First-principles data

| compound | theory | remark | Allen-Feldman thermal conductivity at 600 K [W/m·K] |
|---|---|---|---|
| a-Al0.68Hf0.19Si0.13O1.66 | r2SCAN+rVV10 | a learned potential made the glass; this method failed its lab check; its conductivities tend to be low | 1.25 |